Computed values

When Y4Cu6MnS10 (P-1) is calculated with r²SCAN shifted to the HSE06 gap, the calculated absorption edge offset above Eg is 0.17 eV, the lowest photon energy with direct absorption coefficient α_dir ≥ 10 μm⁻¹ is 2.89 eV, the coefficient of direct absorption for 589 nm light is 0.00 per μm and the η_max of an ideal 0.5 μm thick solar cell (direct transitions only) is 10.4 %.
When Cd2Na4Si3O10 (C2/c) is calculated with r2SCAN, the mean atoms-in-molecules (AIM) basin volume for Na is 9.0 Å³, the mean atoms-in-molecules (AIM) basin volume for Cd is 16.1 Å³, the mean atoms-in-molecules (AIM) basin volume for Si is 2.9 Å³ and the mean atoms-in-molecules (AIM) basin volume for O is 17.4 Å³.